Computed values

formula & symmetry & method & remark & E$_{form}$ [eV atom⁻¹] \\
\hline
Mg$_2$Cu$_3$Sb & No. 164 & optPBE-vdW & - & -0.03 \\
NbPdGe & No. 189 & HSE06 hybrid DFT & - & -0.58 \\
VWCN & No. 6 & HSE06 hybrid DFT & doubtful: it includes the strain energy of another functional's geometry & -0.62 \\
ZrVC & No. 122 & DFT (PBEsol) & - & -0.44 \\
Hf$_2$ZrCN$_2$ & No. 156 & RPA@r²SCAN & - & -1.59 \\
Cu$_2$Si & No. 225 & vdW-DF3-opt1 & - & 0.07 \\
YPt$_2$Cu & No. 123 & N12 & - & -0.77 \\
TiRu$_3$C$_2$N$_2$ & No. 139 & r²SCAN+SOC & doubtful: it includes the strain energy of another functional's geometry & 0.18 \\
W$_8$Al$_3$C & No. 89 & DFT (PBEsol) & - & 0.29 \\
Al$_{2}$GaInO$_{6}$ & No. 160 & r²SCAN+D3(BJ) & - & -2.55 \\
KCu$_3$O$_2$ & No. 3 & N12 & - & -0.57 \\
CaZnIn & No. 139 & PET-OMat-S (machine-learned potential) & - & -0.29 \\
CuMn$_2$InTe$_4$ & No. 121 & HSE06 hybrid DFT & - & -0.58 \\
SrCaS4 & P2/c & SCAN+rVV10 & - & -1.62 \\
Tl2YbCl4 & I4/mmm & HSE06 hybrid DFT & - & -1.67 \\
PtAsTe & No. 31 & r2SCAN meta-GGA & - & -0.36 \\